First-principles data

Task: estimate the r2SCAN meta-GGA result for LiFeBr2I2 [No. 5].
Answer: V/N 36 Å^3/atom